First-principles data

* In2TeSe (space group R-3m): r²SCAN cell parameter a 4.293 Å, cell length c 20.82 Å